Computed values

When a surface Zr atom (bonded to 7 O; 1.4 Å below the surface's top heavy atom; one of 3 alike) of bare m-ZrO2(-111) surface is calculated with r²SCAN ΔSCF on r²SCAN+rVV10 geometries (remark: its lab check passed, but had no case like this; less sure for a transition metal in a compound), the Zr 3d5/2 binding energy shift relative to the substrate peak is -0.23 eV, the initial-state contribution to the Zr 3d5/2 core-level shift relative to the substrate peak is -0.36 eV and the final-state component of the Zr 3d5/2 CLS (referenced to the substrate line) is 0.13 eV.